DFT results

Calculations on a complex of a N-on-O substitution and a Cu-on-Zn substitution in B4 ZnO (q = -1, C3v) with PBEsol at r²SCAN's lattice yield a nitrogen–copper bond distance in the defect center of 1.880 Å.